Calculated properties

DFT (PBEsol) predicts that tetragonal Cs2NaInI6 (P4/mmm) has a volume of 43.4 Å3/atom. DFT (PBEsol) predicts that hexagonal Bi2InGaO6 (P-6m2) has an orientationally averaged effective hole mass (harmonic average) of 1.317 m_e, a G_Hill of 42.91 GPa, a VRH Young's modulus of 117.4 GPa, an elastic stiffness c11 of 188.7 GPa and an elastic stiffness c12 of 126.9 GPa.